{"compound": "InGaAs2", "space_group": "P3m1", "system": "neutral Ga monovacancy (V_{Ga}), 36-atom cell", "method": "DFT-PBE", "average outward displacement of the defect's nearest neighbors [angstrom]": -0.190, "largest atomic shift in the host crystal [angstrom]": 0.586}
{"compound": "Mg3As2", "space_group": "P42/nmc", "system": "neutral As vacancy (site 2 of 3), 40-atom cell", "method": "DFT-PBEsol", "average outward displacement of the defect's nearest neighbors [angstrom]": -0.105, "largest atomic shift in the host crystal [angstrom]": 0.370}
{"compound": "Ge3Si2C", "space_group": "Imm2", "system": "neutral Ge monovacancy (V_{Ge}) (next to 4 Si), 30-atom cell", "method": "DFT-PBEsol", "average outward displacement of the defect's nearest neighbors [angstrom]": -0.385, "largest atomic shift in the host crystal [angstrom]": 0.554}
{"compound": "CdMg3SeTe3", "space_group": "Pmm2", "system": "neutral Mg monovacancy (V_{Mg}) (next to 4 Te), 32-atom cell", "method": "DFT-PBEsol", "average outward displacement of the defect's nearest neighbors [angstrom]": -0.317, "largest atomic shift in the host crystal [angstrom]": 0.359}
{"compound": "Ga4TeSe2S", "space_group": "P3m1", "system": "neutral antisite Te on the Ga sublattice (Te_{Ga}) (site 2 of 4), 32-atom cell", "method": "PBE+D3(BJ)", "average outward displacement of the defect's nearest neighbors [angstrom]": 0.267, "largest atomic shift in the host crystal [angstrom]": 0.969}
{"compound": "GeSi9", "space_group": "R3m", "system": "neutral Si vacancy (site 8 of 9), 30-atom cell", "method": "DFT-PBEsol", "average outward displacement of the defect's nearest neighbors [angstrom]": -0.571, "largest atomic shift in the host crystal [angstrom]": 2.014}
{"compound": "MnO (manganese monoxide)", "space_group": "R-3m", "system": "neutral O monovacancy (V_{O}), 28-atom cell", "method": "DFT-PBE", "average outward displacement of the defect's nearest neighbors [angstrom]": -0.100, "largest atomic shift in the host crystal [angstrom]": 0.102}
{"compound": "HfZrTi2N4", "space_group": "C2/m", "system": "neutral Hf monovacancy (V_{Hf}), 32-atom cell", "method": "DFT-r2SCAN", "average outward displacement of the defect's nearest neighbors [angstrom]": 0.080, "largest atomic shift in the host crystal [angstrom]": 0.162}
{"compound": "AlIn3NSb3", "space_group": "R3m", "system": "neutral antisite Al on the Sb sublattice (Al_{Sb}), under +1.2% of biaxial strain in the (0001) plane (on the ordered crystal's own axes), 32-atom cell", "method": "DFT-PBEsol", "average outward displacement of the defect's nearest neighbors [angstrom]": -0.117, "largest atomic shift in the host crystal [angstrom]": 0.517}
{"compound": "Ti3VSi2C2", "space_group": "P3m1", "system": "neutral C vacancy (next to 3 Ti and 3 V), 32-atom cell", "method": "DFT-r2SCAN", "average outward displacement of the defect's nearest neighbors [angstrom]": 0.046, "largest atomic shift in the host crystal [angstrom]": 0.079}
{"compound": "Sn2GeSiO8", "space_group": "P2/m", "system": "neutral antisite Si on the Ge sublattice (Si_{Ge}), 48-atom cell", "method": "DFT-PBEsol", "average outward displacement of the defect's nearest neighbors [angstrom]": -0.080, "largest atomic shift in the host crystal [angstrom]": 0.090}
{"compound": "TaNbAl6", "space_group": "C2/m", "system": "neutral antisite Nb on the Al sublattice (Nb_{Al}) (next to 8 Al, 1 Nb and 3 Ta), 24-atom cell", "method": "DFT-PBE", "average outward displacement of the defect's nearest neighbors [angstrom]": -0.003, "largest atomic shift in the host crystal [angstrom]": 0.051}
{"compound": "LiBeAs", "space_group": "P4/nmm", "system": "neutral Li monovacancy (V_{Li}), 48-atom cell", "method": "DFT-PBE", "average outward displacement of the defect's nearest neighbors [angstrom]": -0.014, "largest atomic shift in the host crystal [angstrom]": 0.080}
{"compound": "HfTiO4 (hafnium titanate)", "space_group": "P21212", "system": "neutral Ti monovacancy (V_{Ti}), 24-atom cell", "method": "DFT-PBEsol", "average outward displacement of the defect's nearest neighbors [angstrom]": 0.193, "largest atomic shift in the host crystal [angstrom]": 0.369}
{"compound": "PdTaNbS6", "space_group": "Cm", "system": "neutral S vacancy (site 1 of 6), 27-atom cell", "method": "r2SCAN+D3(BJ)", "average outward displacement of the defect's nearest neighbors [angstrom]": 0.125, "largest atomic shift in the host crystal [angstrom]": 0.294}
{"compound": "NbMoSSe3", "space_group": "P3m1", "system": "neutral S vacancy, 24-atom cell", "method": "PBE+D3(BJ)", "average outward displacement of the defect's nearest neighbors [angstrom]": -0.006, "largest atomic shift in the host crystal [angstrom]": 0.076}
{"compound": "YPt2Si2", "space_group": "P4/nmm", "system": "neutral Si monovacancy (V_{Si}) (4-fold site), 30-atom cell", "method": "DFT-PBEsol", "average outward displacement of the defect's nearest neighbors [angstrom]": -0.096, "largest atomic shift in the host crystal [angstrom]": 0.098}
{"compound": "Na3OCl", "space_group": "Pm-3m", "system": "neutral O vacancy, 35-atom cell", "method": "DFT-r2SCAN", "average outward displacement of the defect's nearest neighbors [angstrom]": 0.060, "largest atomic shift in the host crystal [angstrom]": 0.074}
{"compound": "WMoSe2Te2", "space_group": "P-6m2", "system": "neutral antisite Mo on the W sublattice (Mo_{W}), under -0.75% of biaxial strain in the (0001) plane (on the ordered crystal's own axes), 24-atom cell", "method": "rev-vdW-DF2", "average outward displacement of the defect's nearest neighbors [angstrom]": -0.006, "largest atomic shift in the host crystal [angstrom]": 0.006}
{"compound": "Ga2AsP", "space_group": "P3m1", "system": "neutral Ga-on-P antisite (site 2 of 3), 36-atom cell", "method": "DFT-PBEsol", "average outward displacement of the defect's nearest neighbors [angstrom]": 0.045, "largest atomic shift in the host crystal [angstrom]": 0.056}
{"compound": "La2NiZnSb4", "space_group": "P-4m2", "system": "neutral Zn vacancy, 32-atom cell", "method": "DFT-PBE", "average outward displacement of the defect's nearest neighbors [angstrom]": -0.237, "largest atomic shift in the host crystal [angstrom]": 0.282}
{"compound": "Mg2CdZnO4", "space_group": "P3m1", "system": "neutral antisite Zn on the Cd sublattice (Zn_{Cd}) (site 2 of 2), 48-atom cell", "method": "DFT-PBE", "average outward displacement of the defect's nearest neighbors [angstrom]": -0.191, "largest atomic shift in the host crystal [angstrom]": 0.223}
{"compound": "Sc3InGa2N6", "space_group": "Cm", "system": "neutral N monovacancy (V_{N}) (site 2 of 6), 24-atom cell", "method": "DFT-PBEsol", "average outward displacement of the defect's nearest neighbors [angstrom]": 0.027, "largest atomic shift in the host crystal [angstrom]": 0.138}
{"compound": "BaSi2 (barium disilicide)", "space_group": "P6/mmm", "system": "neutral Ba monovacancy (V_{Ba}), 36-atom cell", "method": "DFT-PBEsol", "average outward displacement of the defect's nearest neighbors [angstrom]": 0.014, "largest atomic shift in the host crystal [angstrom]": 0.058}